{"formula": "baddeleyite-type hafnium oxide", "case": "Zr-Cu pair (Zr_Hf–Cuᵢ), charge 0, spin 1/2, about C1 symmetry, nucleus: Cu with 3 O at 1.95 to 2.19 Å, 1 Zr at 2.55 Å and 3 Hf at 2.63 to 2.74 Å, part of the defect, 2.55 Å from the atom with the most spin", "xc": "PBEsol on HSE06 geometries", "remark": "not checked against measurements; this charge is never the stable one", "CQ(⁶³Cu) [MHz]": -33.2}
{"formula": "alpha-alumina", "case": "Mg-Cu pair (Mg_Al–Cuᵢ), charge -1, spin 1/2, about C3 symmetry, nucleus: Cu with 2 Al at 2.12 to 2.35 Å and 6 O at 2.14 to 2.18 Å, part of the defect, 2.12 Å from the atom with the most spin", "xc": "PBEsol on HSE06 geometries", "remark": "not checked against measurements; this charge is never the stable one", "CQ(⁶³Cu) [MHz]": -17.5}